Simulation summary

[r2SCAN-L] Ag1 Sc2 Zn1 (Pmma, no. 51): density of states within about 0.4 eV of the Fermi level = 0.881 states/eV per atom
[HSE06 hybrid DFT] Ni1 Ru1 Y2 (P4/mmm, no. 123), Ta-on-Y substitution, 1 of 16 replaced: density of states within about 0.4 eV of the Fermi level = 0.392 states/eV per atom
[rMS-RPBEl] Ge2 Sb1 Se3 (P2_1/m, no. 11): density of states within about 0.4 eV of the Fermi level = 0.210 states/eV per atom
[HSE06 hybrid DFT] As2 Ba1 La1 Pd2 (P-3m1, no. 164), neutral La vacancy, 24-atom supercell: density of states within about 0.4 eV of the Fermi level = 0.482 states/eV per atom
[r2SCAN meta-GGA] Mo3ReS4Se4 (Imm2), neutral Mo vacancy (next to 3 S and 3 Se), 24-atom cell: density of states within about 0.4 eV of the Fermi level = 0.407 states/eV per atom
[DFT-LDA] Ta6TiC7 (R-3m), Mo substituting for Ta (site 3 of 3), 16.7% Mo: density of states within about 0.4 eV of the Fermi level = 0.359 states/eV per atom
[DFT (PBEsol)] Al1 As2 Ga3 N2 (P3m1, no. 156), Se-on-As substitution (next to 1 Al and 3 Ga), 1 of 8 replaced: density of states within about 0.4 eV of the Fermi level = 0.127 states/eV per atom
[r2SCAN meta-GGA] La6SbAs5 (C2/m): density of states within about 0.4 eV of the Fermi level = 0.116 states/eV per atom